First-principles data

When monoclinic AlIn₂Sc₃N₆ in C2/m (-1.5% isotropic strain within the (001) plane) is calculated with DFT (PBE), the d_max from In to its first coordination shell is 2.323 Å and the perpendicular strain ε_⊥ along the (001) normal is 0.900 %.

When orthorhombic In₄O₄SSe in Pmmm (+2% isotropic strain within the (001) plane) is calculated with DFT (PBEsol), the d_max from In to its first coordination shell is 2.237 Å and the perpendicular strain ε_⊥ along the (001) normal is -1.512 %.

We ran DFT (PBE) on orthorhombic In₂Pt₁₀CS in Pmmm and found that its d_max from In to its first coordination shell is 2.982 Å.

We ran DFT (PBEsol) on Ga2InP2As in Imm2 (-2.4% uniaxial strain along [100]) and found that its d_max from In to its first coordination shell is 2.577 Å and its average Poisson strain is 0.574 %.

We ran DFT (PBE) on orthorhombic AlInN₂ in Pmn2₁ (1.5 GPa) and found that its d_max from In to its first coordination shell is 2.189 Å and its volume change is -0.964 %.

When In2Ga3AlAs6 in Cm (+1.5% biaxial strain in the (001) plane) is calculated with DFT (PBEsol), the d_max from In to its first coordination shell is 2.638 Å and the perpendicular strain ε_⊥ along the (001) normal is -1.205 %.

When orthorhombic In₂AsSb in C222 (-1% [100] uniaxial strain) is calculated with DFT (PBE), the d_max from In to its first coordination shell is 3.152 Å and the average Poisson strain is 0.270 %.

We ran DFT (PBE) on ScCu2InO4 in P2/m (-0.5% biaxial strain in the (001) plane) and found that its d_max from In to its first coordination shell is 2.227 Å and its perpendicular strain ε_⊥ along the (001) normal is 0.304 %.